| crystal | system | theory | remark | result |
|---|---|---|---|---|
| Si(110), with one H on each top Si atom | etch step (*Si)(*SiH)2SiF + HF(g) + HF(g) → (*Si)(*SiH)SiF2 + *SiH2 + HF(g) (HF breaking the Si-Si chain bond, with a second HF as the proton's relay), 1.25 nm² cell | HSE06-D3(BJ)//r²SCAN+rVV10 with a CCSD(T) cluster correction | not checked against measurements | total adsorption energy of the two co-adsorbed reactants (negative for exothermic adsorption) -0.60 eV; relative energy of the separated products (separated reactants = 0) -0.34 eV; reaction energy ΔEr (free reactants to adsorbed products, desorption excluded) -0.56 eV; desorption energy E_des of the volatile product 0.22 eV |
| amorphous-phase InGaZnO₄ | O atom (bonded to 1 In, 1 Ga and 2 Zn; 3.23 Å from the defect) at an O vacancy (charge 0; the missing O was bonded to 1 In and 2 Zn; nearest metals Zn at 1.9 Å, In at 1.9 Å, Zn at 2.3 Å, Ga at 2.8 Å and Ga at 3.0 Å) | r²SCAN | such values missed their lab check; a learned potential made the glass | C_Q(¹⁷O) 3.80 MHz; EFG asymmetry parameter η 0.33 |
| dissociative ionization channel e⁻ + CF₃CH₂OH → CF₃CH₂⁺ + OH + 2e⁻ (gas phase, rearranged cation) | parent molecule: 2,2,2-trifluoroethanol | ωB97M-V//ωB97X-D3(BJ) | - | thermochemical threshold at 0 K 12.90 eV |
| clean C54-TiSi₂(001) | F atom (bonded to W, and to Ti of the surface; F-W 2.12 Å, F-surface Ti 2.05 Å; one of 2 alike) of intact adsorbed WF6, adsorbed at a surface density of 0.64 × 10¹⁴ per cm² | r²SCAN ΔSCF on r²SCAN+rVV10 geometries | its lab check passed, but had no case like this; the thin slab distorts; the surface is metastable, as it has a lower form; at best metastable, as a reacted form is lower | F 1s XPS peak position on a Fermi-referenced binding-energy scale calibrated with one measured line 684.00 eV |
| Cl adatom on free-standing monolayer 2H-MoS₂ | - | rev-vdW-DF2 | not checked against measurements | binding energy of the free neutral atom to the sheet (positive if bound) 0.98 eV |
| the gas-phase dissociative ionization e⁻ + AsH2(OiPr) → AsH(OiPr) + H⁺ + 2 e⁻ | - | r²SCAN-D4//ωB97X-D3(BJ) | not checked against measurements | thermochemical threshold at 0 K 16.44 eV |
| one Rh atom on free-standing monolayer 1H-MoS2 with O in place of one S of the upper face | - | HSE06+rVV10 on r²SCAN+rVV10 geometries | the same calculation in r2SCAN+rVV10 missed its lab check | −ΔE_ads at the most stable site, relative to the free atom 2.62 eV; relative energy of the permeation transition state (reference: isolated atom) 0.99 eV; lowest-energy-site energy with respect to an adatom on the pristine monolayer 0.02 eV; transition-state energy for passing through the sheet, relative to an adatom on the pristine sheet 3.63 eV |
| W (110), bare | reaction Hf(OiPr)4 → C12H27HfO4* + H* (by C-H scission; Hf(OiPr)4 = tetraisopropoxohafnium) at a full inhibitor layer of butanethiol (bound by BuSH → C4H9* + S* + ½ H2; 2.7 per nm²), less one molecule per cell,, in-plane cell area 1.48 nm², pressure of the gas 10 Pa | transition-state theory on r²SCAN+rVV10 | not checked against measurements; a higher saddle may lie on the way; an unconfirmed saddle; the inhibitors move aside, over an unknown barrier; with estimated vibrations | activation energy for reaction out of the adsorbed state from the Arrhenius equation at 250 °C 1.12 eV; log10 A (s⁻¹), reaction from the adsorbed state, 250 °C 12.4; log10[k(250 °C)/s⁻¹] for the adsorbed precursor state reacting 1.6; log10 of the reaction probability per impingement at T = 250 °C -0.3 |